DFT results

Crystal & Symmetry & System & Method & Remark & Substitution energy E_sub [eV] \\
\hline
Ni2B & I4/mcm & Te substituting for B, 1 in 8 & r2SCAN & - & 4.14 \\
Sc4Hf3TaN8 & R-3m & substitutional molybdenum on the hafnium site, sublattice concentration 1/6 & PBEsol & - & 2.84 \\
Na2LiTaS4 & P-42m & substitutional tungsten on the tantalum site, sublattice concentration 1/4 & MACE-MPA-0 (machine-learned potential) & - & 2.35 \\
LiPd2 & Fd-3m & Ag substituting for Li, 1 in 8 & r2SCAN & - & 0.89 \\
Mn2Co4AlGe & R-3m & Cu substituting for Mn, 1 in 8 & r2SCAN & - & 1.15 \\
Cu2Cr3TaS8 & P2/m & substitutional cobalt on the copper site, sublattice concentration 1/4 & PBEsol & not the ground state; doubtful & -0.25 \\
B1 magnesium oxide & - & substitutional rhodium on the magnesium site, sublattice concentration 1/27 & SevenNet-0 (machine-learned potential) & doubtful & 5.13 \\
In5GaP4As2 & P-4m2 & substitutional magnesium on the indium site (next to 2 As and 2 P), sublattice concentration 1/10 & r²SCAN+SOC & - & 0.18 \\
ditungsten boride & I4/mcm & substitutional phosphorus on the boron site, sublattice concentration 1/8 & PET-MAD-S 1.6 (machine-learned potential) & - & 0.78 \\
Sn2AsTe & R-3m & I substituting for Te, 1 in 7 & PET-MAD-S 1.6 (machine-learned potential) & - & -0.27 \\
Gd2Ni12As7 & P-6 & substitutional scandium on the gadolinium site (18-fold site), sublattice concentration 1/4 & SevenNet-0 (machine-learned potential) & - & 0.52 \\
Ca2MnSbO6 & P21/m & Pt substituting for Mn, 1 in 4 & r²SCAN+rVV10 & not the ground state; doubtful: it includes the strain energy of another functional's geometry & 4.84 \\